DFT results

substitutional N_O defect at the (100) 180° domain wall of Pca2_1 Hf$_{0.5}$Zr$_{0.5}$O$_{2}$, cations ordered in alternating (001) layers, wall conserving the tetragonal pattern and polar-layer registry, q = -1 defect on a 3-coordinate O site, (0.25, 0.75, 0.25) in the paraelectric parent cell, one per 51 Å² of wall, switching path with O inside its cation tetrahedron throughout | HSE06 on r2SCAN+rVV10 geometries (remark: not checked against measurements; depends on the cell's width) | E$_{b}$ of the pristine domain wall (same wall area) 0.297 eV
wurtzite AlN with Zr on 6.25% of the cation sites and compensating vacancies on 2.08% of the cation sites, stress-free, one quasi-random Al44Zr3N48 cell, single domain | DFT-LDA (remark: not checked against measurements) | piezoelectric constant e$_{33}$ 2.24 C/m2 | piezoelectric constant e$_{31}$ -0.68 C/m2 | piezoelectric constant e$_{15}$ -0.32 C/m2 | e31,f -1.54 C/m2
dissociative (e,2e) reaction of gas-phase MoClBr$_{4}$ leading to neutral MoBr$_{4}$ and the Cl⁺ ion | r2SCAN-D4//ωB97X-D3(BJ) (remark: not checked against measurements) | thermochemical threshold at 0 K 15.03 eV
hafnium zirconium oxide HfZrO$_{4}$ in Pc, vacancy-aluminum pair ($\mathrm{V_{O}}$–$\mathrm{Al_{Hf}}$), polar orthorhombic phase, Hf and Zr in alternate (001) planes, charge 0, spin 1/2, on the O site with 2 Hf and 2 Zr at a mean 2.19 Å, about C1 symmetry, nucleus: Zr with 6 O at 2.04 to 2.28 Å, 3.45 Å from the atom with the most spin | HSE (remark: hardly checked against measurements for such a metal; the orbital term is left out, and may be large; the isotropic part lacks core polarization) | ⁹¹Zr anisotropic hyperfine coupling constant b (A∥ = a + 2b) -8.19 MHz